DFT results

Sr19Al9N9 (strontium aluminum nitride) [C2/m, no. 12], (100) slab / r2SCAN+rVV10 / γ_surf 0.74 J/m^2
tau-Zr2Ni21B6, (311) slab, no spin / r2SCAN / γ_surf 2.63 J/m^2
intermetallic MgCu5 [R32, no. 155], (0001) slab / r2SCAN / γ_surf 1.30 J/m^2
δ-NbH2, (111) slab / r2SCAN / γ_surf 1.19 J/m^2
SnTe3 (tin telluride) [P4/mmm, no. 123], (102) slab / r2SCAN+rVV10 (remark: perhaps lowered by a distortion) / γ_surf 0.30 J/m^2
tetragonal W5Si3, (114) slab / r2SCAN / γ_surf 2.16 J/m^2
CrO2 (chromium oxide) [Pnma, no. 62], (102) slab / r2SCAN / γ_surf 0.82 J/m^2
TaSb3O7 [C2221, no. 20], (111) slab / r2SCAN (remark: perhaps lowered by a distortion) / γ_surf 0.04 J/m^2
GeSCl2 [Pnna, no. 52], (102) slab / r2SCAN / γ_surf 0.02 J/m^2
BeZnSi2As4 [I-4, no. 82], (110) slab / r2SCAN+rVV10 / γ_surf 1.02 J/m^2
cubic KAlO2, (111) slab / r2SCAN / γ_surf 0.89 J/m^2
ScZr4N4 (scandium zirconium nitride) [C2/m, no. 12], (001) slab / r2SCAN / γ_surf 2.01 J/m^2
Fe14AlGe (iron aluminum germanide) [Cmmm, no. 65], (111) slab / r2SCAN / γ_surf 2.25 J/m^2
SnSiSe2 [Pmc21, no. 26], (112) slab / r2SCAN+rVV10 / γ_surf 0.46 J/m^2
HgGeSe [P21/m, no. 11], (001) slab, another cut / r2SCAN+rVV10 / γ_surf 0.42 J/m^2
Zn2Si2SbAs3 [C2, no. 5], (001) slab / r2SCAN (remark: may be polar) / γ_surf 0.86 J/m^2